{"formula": "Pd-Pt-Al compound Pd2PtAl3", "sg": "P4/mmm", "xc": "r²SCAN", "mean Bader basin volume V_Bader of Pd [Å3]": 21.6, "mean Bader basin volume V_Bader of Pt [Å3]": 24.3, "mean Bader basin volume V_Bader of Al [Å3]": 6.1}
{"formula": "Ra2CmF8", "sg": "C2/m", "xc": "r²SCAN", "effective hole mass parallel to b [m₀]": 7.1, "mh* at 9° from [10−1] [m₀]": 9.4, "hole effective mass at 25° from the normal to the ab plane [m₀]": 11}
{"formula": "Sr2Cu3Ga4Ge", "sg": "P-4m2", "xc": "r²SCAN", "R at λ = 450 nm [%]": 49, "R at λ = 550 nm [%]": 60, "R at λ = 633 nm [%]": 65, "R at λ = 650 nm [%]": 64}
{"formula": "LuI3O9", "sg": "P21/c", "xc": "r2SCAN shifted to the HSE06 gap", "b-axis refractive index at 589 nm": 2.00, "589 nm refractive index for polarization 14° off the c-axis": 2.03, "n(589 nm) at 39° from the a axis": 2.10}
{"formula": "Yb3BiRu4O14", "sg": "R-3m", "xc": "r²SCAN", "mean atomic volume [Å3/atom]": 12}
{"formula": "La3RhO7 (lanthanum rhodium oxide)", "sg": "Cmcm", "xc": "r²SCAN", "energy separation between the spin-up and spin-down valence band maxima [eV]": 0.35, "opposite-spin conduction band edge above the CBM [eV]": 1.33}
{"formula": "Ba-Sr-Bi compound BaSrBi", "sg": "F-43m", "xc": "r2SCAN+rVV10", "Ba 5p orbital occupancy per atom": 6.0, "occupied Ba 5p band centre relative to EF [eV]": -14.78, "Bi 6s orbital occupancy per atom": 1.8, "occupied Bi 6s band centre relative to EF [eV]": -10.96, "Bi 6p orbital occupancy per atom": 4.8, "occupied Bi 6p band centre relative to EF [eV]": -2.52}
{"formula": "Sr3La3ScSe8 (strontium lanthanum scandium selenide)", "sg": "R-3m", "xc": "r2SCAN+rVV10", "heat of formation [eV per atom]": -2.2}
{"formula": "BaCu4Ga6", "sg": "P-6m2", "xc": "r²SCAN", "mean atomic volume [Å3/atom]": 17}
{"formula": "AgNi2AuO4", "sg": "P-6m2", "xc": "r2SCAN+U", "ρλ along the worst axis [×10⁻¹⁶ Ω m²]": 28.7, "charge-current spin polarization Pj [%]": 80}
{"formula": "SrTiAs2O8", "sg": "C2/m", "xc": "r2SCAN with spin–orbit coupling", "valence-band spin-splitting energy [meV]": 0.00, "linear-in-k valence-band spin-splitting parameter [eV Å]": 0.00, "conduction-band spin splitting Δc [meV]": 0.00, "k-linear conduction-band spin-splitting coefficient [eV Å]": 0.00}
{"formula": "Sc-Cu-Au compound Sc2CuAu", "sg": "Fm-3m", "xc": "r²SCAN", "real part of the dielectric function at 633 nm": -3.3, "imaginary part of the dielectric constant at a wavelength of 633 nm": 5.5}